First-principles data

Within r2SCAN, Ni$_{21}$Ge$_2$B$_6$ (space group Fm$\bar{3}$m) is found to have an occupation n_2p per B atom of 2.8 and a centre of gravity of the occupied B 2p states with respect to the Fermi energy of -4.90 eV.

Al$_3$Ga$_2$Zn$_4$ (space group P3m1) was studied in r2SCAN, where its occupation n_3p per Al atom equals 2.4 and its centre of gravity of the occupied Al 3p states with respect to the Fermi energy equals -4.64 eV.

Ca2GaGe2 (space group P4/mbm) was studied in r2SCAN, where its occupation n_4p per Ge atom equals 3.4 and its centre of gravity of the occupied Ge 4p states with respect to the Fermi energy equals -2.48 eV.

SnSbSe4 (space group P2/m) was studied in r2SCAN+rVV10, where its occupation n_5s per Sn atom equals 1.3, its centre of gravity of the occupied Sn 5s states with respect to the Fermi energy equals -8.16 eV, its occupation n_5p per Sn atom equals 2.1, its occupation n_5s per Sb atom equals 1.7, its centre of gravity of the occupied Sb 5s states with respect to the Fermi energy equals -9.25 eV and its occupation n_5p per Sb atom equals 2.5.

Bi$_3$In$_2$ (space group P1) was studied in r2SCAN+rVV10, where its occupation n_5s per In atom equals 1.4, its centre of gravity of the occupied In 5s states with respect to the Fermi energy equals -4.77 eV, its occupation n_5p per In atom equals 1.7, its occupation n_6s per Bi atom equals 1.8, its centre of gravity of the occupied Bi 6s states with respect to the Fermi energy equals -10.75 eV and its occupation n_6p per Bi atom equals 3.1.

GaPdBa (space group C2/m) was studied in r2SCAN, where its occupation n_5p per Ba atom equals 6.0, its centre of gravity of the occupied Ba 5p states with respect to the Fermi energy equals -13.95 eV, its occupation n_4d per Pd atom equals 9.4, its centre of gravity of the occupied Pd 4d states with respect to the Fermi energy equals -3.14 eV, its occupation n_4s per Ga atom equals 1.5 and its centre of gravity of the occupied Ga 4s states with respect to the Fermi energy equals -6.00 eV.

Within r2SCAN, Ga$_3$Ni$_2$Dy (space group P6/mmm) is found to have an occupation n_5d per Dy atom of 2.1, a centre of gravity of the occupied Dy 5d states with respect to the Fermi energy of -2.86 eV, an occupation n_3d per Ni atom of 8.9, a centre of gravity of the occupied Ni 3d states with respect to the Fermi energy of -2.23 eV, an occupation n_4s per Ga atom of 1.0 and a centre of gravity of the occupied Ga 4s states with respect to the Fermi energy of -7.45 eV.

Within r2SCAN, Cu$_2$HfSc (space group Fm$\bar{3}$m) is found to have an occupation n_3d per Sc atom of 1.9, a centre of gravity of the occupied Sc 3d states with respect to the Fermi energy of -2.24 eV, an occupation n_5d per Hf atom of 3.3, a centre of gravity of the occupied Hf 5d states with respect to the Fermi energy of -2.25 eV, an occupation n_3d per Cu atom of 9.6 and a centre of gravity of the occupied Cu 3d states with respect to the Fermi energy of -3.57 eV.